Calculated properties

Within harmonic transition-state theory on RPBE//rev-vdW-DF2, the reaction MoO2I2* + H* → MoO2I* + HI* on Mo(321) (remark: only an estimate, as no saddle converged) is found to have a log10 k_fwd (s⁻¹ per site, unit coverages) at 200 °C of -10.2, a log10 k_fwd (s⁻¹ per site, unit coverages) at 300 °C of -6.0 and a log10 k_fwd (s⁻¹ per site, unit coverages) at 400 °C of -3.1.
Within harmonic transition-state theory on rev-vdW-DF2, PH3(a) → PH2(a) + H(a) on the Ru(0001) facet (remark: this method missed its lab check on barriers; the saddle is mainly another motion than the bond's breaking) is found to have a log10 of the forward rate constant in s⁻¹ at 200 °C of 11.3, a log10 of the forward rate constant in s⁻¹ at 300 °C of 11.4, a log10 of the forward rate constant in s⁻¹ at 400 °C of 11.5, a log₁₀(k_−1/s⁻¹), reverse step, per site with θ = 1 for each reacting adsorbate, T = 300 °C of 0.5 and a log10 of the reaction probability per gas-surface collision at 300 °C of 0.0.
Within harmonic transition-state theory on r²SCAN+rVV10//rev-vdW-DF2, the reaction Rh(CH2CHCH2)3* + O* → Rh(CH2CHCH2)2* + CH2CHCH2O* on Rh(111) precovered with 5.7 CO per nm² (1.57 nm² cell) (remark: the same calculation in rev-vdW-DF2 missed its lab check on clean surfaces' barriers; the barrier may be too low, as DFT didn't follow the whole path; DFT didn't follow the whole path; the slab's lower magnetic state isn't used) is found to have a log10 k_fwd (s⁻¹ per site, unit coverages) at 200 °C of -4.4, a log10 k_fwd (s⁻¹ per site, unit coverages) at 300 °C of -1.3, a log10 k_fwd (s⁻¹ per site, unit coverages) at 400 °C of 0.9 and a log₁₀(k_−1/s⁻¹), reverse step, per site with θ = 1 for each reacting adsorbate, T = 300 °C of -15.1.